DFT results

1. rhombohedral CaMnAsH in R-3m, #166: r2SCAN largest site-resolved magnetic moment 4.02 μB, magnetic polarization J 0.00 T, FM stabilisation energy against the most favourable competing order -326 meV per magnetic atom